Q: What does DFT-PBEsol give for lead hafnium titanium oxide (Pb2HfTiO6) (R3m, #160)?
A: The orientationally averaged effective hole mass (harmonic average) is 0.621 m0 and the E − E(Imm2) is -0.46 meV per atom.

Q: What does PW91 give for GeO4Ti (Pmmm, #47) (+2% uniaxial deformation along [100])?
A: The orientationally averaged effective hole mass (harmonic average) is 1.694 m0.

Q: What does rev-vdW-DF2 give for MnHfO2Br2 (Pmm2) (+3.6% uniaxial strain along [010], other dimensions held) (remark: doubtful)?
A: The orientationally averaged effective hole mass (harmonic average) is 1.891 m0.

Q: What does optB86b-vdW give for Ba2F6OTi (Cc, #9) (remark: doubtful)?
A: The orientationally averaged effective hole mass (harmonic average) is 1.536 m0.

Task: estimate the DFT-PBEsol result for InGa3Al2P6 (P-4m2).
Answer: orientationally averaged effective hole mass (harmonic average) 0.255 m0

Task: estimate the DFT-PBEsol result for Mg2CdZnTe4 (P3m1).
Answer: orientationally averaged effective hole mass (harmonic average) 0.304 m0, shear modulus (VRH average) 13.52 GPa, Hill-averaged Young's modulus 36.45 GPa, single-crystal elastic constant C11 59.04 GPa and single-crystal elastic constant C12 32.10 GPa

Task: estimate the PBE+D3(BJ) result for ordered Se1.5S5.5As (P-1, #2).
Answer: orientationally averaged effective hole mass (harmonic average) 1.309 m0

Task: estimate the PBE+D3(BJ) result for PtS2Se2Sn (P2/m, #10) (remark: doubtful: the gap is so narrow that the bands may be inverted).
Answer: orientationally averaged effective hole mass (harmonic average) 0.273 m0

Task: estimate the WC result for Ca2O6SbSc (I4/m, #87) (remark: doubtful).
Answer: orientationally averaged effective hole mass (harmonic average) 2.033 m0

Task: estimate the PBE+D3(BJ) result for ordered Ge0.5Si0.5O2 (C2, #5) (at 6 GPa) (remark: doubtful).
Answer: orientationally averaged effective hole mass (harmonic average) 3.310 m0

Task: estimate the SCAN result for a freestanding sheet of HfPtS2Se2 (in-plane ε_xx = ε_yy = +3.2%) (remark: doubtful).
Answer: orientationally averaged effective hole mass (harmonic average) 0.427 m0

Q: What does DFT-PBE give for Ge2HfO8Zr (I-4m2, #119)?
A: The orientationally averaged effective hole mass (harmonic average) is 2.306 m0.

Q: What does vdW-DF-C09 give for Ga5P2As3 (I-4m2) (+1% uniaxial strain along [100], other dimensions held)?
A: The orientationally averaged effective hole mass (harmonic average) is 0.094 m0.

Q: What does r2SCAN+D3(BJ) give for calcium lutetium tantalum oxide (Ca2LuTaO6) (P4/mmm, #123) (remark: doubtful)?
A: The orientationally averaged effective hole mass (harmonic average) is 0.843 m0.

Task: estimate the DFT (LDA) result for MgSSeZn (P3m1, #156).
Answer: orientationally averaged effective hole mass (harmonic average) 0.417 m0

Task: estimate the PBE+D3(BJ) result for Li2GeO3 (Cmc21) (+1% biaxial strain in the (010) plane) (remark: doubtful).
Answer: orientationally averaged effective hole mass (harmonic average) 3.117 m0

Task: estimate the GLLB-SC result for a freestanding sheet of Cl2InTe2Y.
Answer: orientationally averaged effective hole mass (harmonic average) 0.769 m0

Q: What does DFT-PBE give for NaCuO (P4/mmm) (remark: doubtful)?
A: The orientationally averaged effective hole mass (harmonic average) is 1.831 m0.

Q: What does GFN1-xTB (tight binding) give for 6H-CSi (P63mc, #186) ((11-20) in-plane biaxial strain of +2.4%, no out-of-plane cell relaxation)?
A: The orientationally averaged effective hole mass (harmonic average) is 1.004 m0.
In experiments on unstrained CSi (6H, P63mc), the hole mass is 1 m_e (single overall value).

Q: What does LAK give for CaZn3O4 (P3m1)?
A: The orientationally averaged effective hole mass (harmonic average) is 1.200 m0.

Q: What does DFT (r2SCAN) give for a freestanding sheet of bismuth iodide (BiI3)?
A: The orientationally averaged effective hole mass (harmonic average) is 1.712 m0.

Task: estimate the DFT-PBE result for yttrium scandium aluminum nitride (Y2Sc4AlN7) (Imm2, #44) (remark: doubtful: the gap is so narrow that the bands may be inverted).
Answer: orientationally averaged effective hole mass (harmonic average) 0.376 m0

Q: What does DFT-PBEsol give for barium strontium tantalum oxide (Ba3SrTa2O9) (P-3m1, #164) (-0.8% equibiaxial strain in (11-20)) (remark: doubtful)?
A: The orientationally averaged effective hole mass (harmonic average) is 1.608 m0.

Task: estimate the DFT-PBE result for a freestanding sheet of mercury bromide (HgBr2).
Answer: orientationally averaged effective hole mass (harmonic average) 1.234 m0